Simulation summary

compound	space group	case	theory	remark	result	measured
MgScSe$_2$I	I$\bar{4}$m2	(100) slab, film 8.5 angstroms in thickness	DFT-PBEsol	-	ionisation energy 5.14 eV	-
theta-TaN	P-6m2	-	DFT-PBEsol	-	ρ 15.20 g cm⁻³; average nearest-neighbor distance ⟨d$_{NN}$⟩ 2.218 Å; average distance between N and its 6 nearest neighbours 2.218 Å	TaN (phase not stated): density = 14.4 g/cm³
FeCoNi	Imm2	(010) slab, film 3.5 angstroms in thickness	DFT-PBEsol	-	density of states within about 0.2 eV of the Fermi energy 1.517 states/eV per atom; spin polarization near E$_F$ -77.70 %; largest local spin magnetic moment μ$_{spin}$ 2.768 μ_B	-
PdAu	R-3m	(11-20) surface, 7.1 Å film	DFT-r2SCAN	-	electron work function 4.87 eV	-
CdHgS2	P3m1	-	Stillinger-Weber (force field)	-	cell volume per atom 25.0 A^3/atom	-
tetradymite-type Sb$_2$SeTe$_2$	-	-	PBE+D3(BJ)	-	formation energy per atom -0.19 eV per atom	-
Ga$_3$As$_2$Sb	P3m1	Te$_{Sb}$ (site 1 of 2), on 1 of 6 sublattice sites	DFT-PBEsol	-	calculated energy of the lowest unoccupied state relative to the highest occupied state 0.000 eV	-
B20 nickel monosilicide	-	(001) slab, film 13.4 angstroms in thickness	r2SCAN+rVV10	doubtful: it includes the strain energy of another functional's geometry	surface energy per unit area 1.15 J/m²	-